We ran HSE on Fe on Ga's site next to a vacancy of Ga in wurtzite GaN (P63mc) (in its lowest form at each charge) (remark: the spin is unsure; it may have changed its form; not checked against measurements) and found that its change in defect formation energy at -2% biaxial strain in the (001) plane for charge state 0 is 73 meV.

We ran HSE on the Mg_Si–Si_C center in 4H-SiC (global-minimum configuration found for each charge state) (remark: a charge isn't stable at this strain; not checked against measurements) and found that its change in defect formation energy at -2% biaxial strain in the (001) plane for charge state 0 is 1465 meV.

When the Ba_Hf–Cu_i center in m-HfO2 (global-minimum configuration found for each charge state) is calculated with HSE (remark: the supercell may bias an open shell's anisotropy; it may have changed its form; not checked against measurements), the change in defect formation energy at -2% biaxial strain in the (001) plane for charge state 0 is 940 meV.

When the La_Zr–H_i center in monoclinic ZrO2 (global-minimum configuration found for each charge state) is calculated with HSE (remark: it may have changed its form; not checked against measurements), the formation energy at -2% (001) biaxial strain relative to the unstrained crystal, charge state -2, Fermi level at the valence band maximum is 419 meV.